{"compound": "cubic perovskite strontium hafnium oxide", "system": "at 5 GPa", "method": "RPBE", "remark": "without LO-TO splitting", "maximum zone-center phonon frequency (no LO-TO splitting) [cm-1]": 593}